Simulation summary

tetragonal AgInS2 | G0W0@r2SCAN | Eg,dir − Eg (G0W0 on r2SCAN) 0.00 eV